First-principles data

When Sb substituting for Se (site 1 of 3) in Cd7Se3Te4 [R3m] (1 in 9) is calculated with HSE06 hybrid DFT (remark: doubtful: a missing or small moment may come from starting with too little spin, or none), the theoretical largest energy gap near the Fermi level is 1.042 eV, the theoretical energy gap between occupied and unoccupied states is 0.000 eV, the total spin magnetic moment of the cell is 0.000 μ_B and the maximum spin magnetic moment on a single atom is 0.000 μ_B. We ran DFT-LDA on the (10-10) surface of Y2ScGa6 [P6/mmm] (6.3 Å film) and found that its D(E) averaged from about 0.2 eV below to about 0.2 eV above EF is 0.779 states/eV per atom. We ran DFT (PBEsol) on a S_{Br} center in CaRbBrI2 [P2_1/m, no. 11] (1 in every 6 substituted) and found that its total spin magnetic moment of the cell is 1 μ_B. We ran MACE-MPA-0+D3(BJ) (machine-learned potential) on NbOBrI2 [C2, no. 5] and found that its compression modulus is 18 GPa. When a Se_{S} center in a sheet of In2TeS (1 in every 9 substituted) is calculated with DFT (PBEsol) (remark: doubtful), the E_vac − E_CBM is 4.75 eV. When a neutral v_{Zn} center (site 1 of 7) in Zn7MgO8 [Cm, no. 8] (32-atom host supercell, chemical potentials taken from the elemental phases) is calculated with PBEsol+D3 (remark: doubtful: it includes the strain energy of another functional's geometry), the energy of formation is 6.26 eV. We ran r2SCAN+D3(BJ) on a two-dimensional structure of PdSeS [P3m1, no. 156] (5 ML) and found that its average nearest-neighbour interatomic distance is 2.443 Å, its vertical height h between the lowest and highest atoms is 21.97 Å and its mean layer spacing is 4.854 Å. We ran HSE06 hybrid DFT on ZnAg2SiO4 [Pc, no. 7] and found that its theoretical largest energy gap near the Fermi level is 2.236 eV and its theoretical energy gap between occupied and unoccupied states is 2.236 eV.